formula & symmetry & functional & result \\
\hline
Mo$_6$Ru$_3$PtN$_2$ & No. 155 & DFT (r2SCAN) & bulk modulus 317 GPa \\
Zr$_3$Sn$_2$N$_2$ & No. 166 & DFT (r2SCAN) & density 7.61 g/cm³; energy above competing phases 120 meV/atom; cohesive energy 5.92 eV/atom; states at Fermi level 0.21 per eV per atom \\
PbY2S4 & Cmcm & DFT (r2SCAN) & shear modulus 28 GPa; Young's modulus 74 GPa \\
NbW2C3 & P-62m & DFT (r2SCAN) & energy of formation -0.16 eV per atom \\